DFT results

formula & space group & theory & remark & magnetization M [μ_B/atom] \\
\hline
Y2ZrMoO8 & I-4 & r2SCAN meta-GGA & - & 0.00 \\
C2 O6 Sr1 Zn1 & R3̄ & r2SCAN+rVV10 & - & 0.00 \\
BaZn & Pm-3m & r2SCAN meta-GGA & - & 0.00 \\
La3Co2Ga3 & C2/m & r2SCAN meta-GGA & - & 0.00 \\
Mo2TeS3 & P3m1 & r2SCAN+rVV10 & - & 0.00 \\
Ga1 O8 V3 & Cm & r2SCAN+U & the magnetic order is undecided & 0.17 \\
Ba4 Si3 Zn1 & Amm2 & r2SCAN meta-GGA & - & 0.00 \\
Zr₃N₄ (zirconium(IV) nitride) & Pnma & HSE06 hybrid DFT & - & 0.00 \\
Co3 Mn4 & R3̄ & r2SCAN meta-GGA & - & 1.87 \\
ordered ZnGe₀.₅Si₀.₅N₂ & P2₁ & r2SCAN meta-GGA & - & 0.00 \\
Ca1 I1 O2 Sb1 & Cmcm & r2SCANh & - & 0.00 \\
Sr2TeF2 & I4/mmm & r2SCAN+rVV10 & - & 0.00 \\
Pb3Mn3(TeO6)(PO4)2 & P321 & r2SCAN meta-GGA & the magnetic order is undecided & 0.22 \\
LiTiO2 & I41/amd & r2SCAN meta-GGA & - & 0.00 \\
C2 F4 O6 S4 & P2₁/c & r2SCAN+rVV10 & - & 0.00 \\
Nb1 O4 Ru1 & C2/m & r2SCAN meta-GGA & the magnetic order is undecided & 0.00 \\
ordered CuAlTe₀.₅S₁.₅ & C2 & r2SCAN meta-GGA & - & 0.00 \\
zircon-type praseodymium chromate(V) & - & r2SCAN+U & 4f moments left out & 0.00 \\
Cs1 Mo3 S3 & P6₃/m & r2SCAN meta-GGA & - & 0.00 \\
Mn1 O7 Sr3 Ti1 & I4mm & r2SCAN meta-GGA & - & 0.00 \\
Ni4Pt5 & C2/m & r2SCAN meta-GGA & - & 0.62 \\
Ba2BiTaO6 & C2/m & r2SCAN meta-GGA & - & 0.00 \\
Mg1 Mn2 & P6₃/mmc & r2SCAN meta-GGA & - & 0.00 \\
HfNi4P2 & P42/mnm & r2SCAN meta-GGA & - & 0.00 \\
As1 Ga1 Se3 & Cmc2₁ & rev-vdW-DF2 & - & 0.00 \\
CaLa3H8 & Pm-3m & r2SCAN meta-GGA & the magnetic order is undecided & 0.07 \\
Ba2 F6 Mg1 & I4/mmm & r2SCAN meta-GGA & - & 0.00 \\
Al3 Fe1 Sc4 & P4/mmm & r2SCAN meta-GGA & the magnetic order is undecided & 0.00 \\
As1 Be1 Na1 & P6₃/mmc & r2SCAN+rVV10 & - & 0.00 \\
Ca2 In1 N4 Sb1 & Pmn2₁ & r2SCAN meta-GGA & - & 0.00 \\
Ir1 N1 Ti3 & Cmcm & GGA-PBEsol & - & 0.00 \\
BaAl2Te4 & P4/nbm & r2SCAN meta-GGA & - & 0.00 \\